1. NbTaV (Imma): LDA density of states N(E) averaged over approximately E_F ± 0.4 eV 1.223 states/eV per atom
2. SbZr2 (P4/nmm): HSE06 density of states N(E) averaged over approximately E_F ± 0.4 eV 0.525 states/eV per atom
3. CaF2-type cobalt disilicide: r2SCAN-L density of states N(E) averaged over approximately E_F ± 0.4 eV 0.328 states/eV per atom
4. NbPt3Ru6Ta2 (C2/m), 6 GPa: r2SCAN+rVV10+SOC density of states N(E) averaged over approximately E_F ± 0.4 eV 0.663 states/eV per atom
5. N2TaZr (P-62m), constrained to the TaNbN2 lattice: rMS-RPBEl density of states N(E) averaged over approximately E_F ± 0.4 eV 0.453 states/eV per atom
6. CrCu2NSc (P4/mmm): rev-vdW-DF2 density of states N(E) averaged over approximately E_F ± 0.4 eV 0.856 states/eV per atom, near-E_F spin polarization -3.78 %
7. CCo3In (Pm-3m): HSE06 (remark: doubtful: a missing or small moment may come from starting with too little spin, or none) density of states N(E) averaged over approximately E_F ± 0.4 eV 0.355 states/eV per atom, maximum zone-centre phonon frequency ω_max of the modelled cell 709.5 cm⁻¹
8. Cu2GaNiPt2 (P2/m): HSE06 density of states N(E) averaged over approximately E_F ± 0.4 eV 0.293 states/eV per atom, energy relative to the composition-weighted average of Ni3Cu2Ga and Pt3Cu2Ga in their Cmmm forms -27.52 meV per atom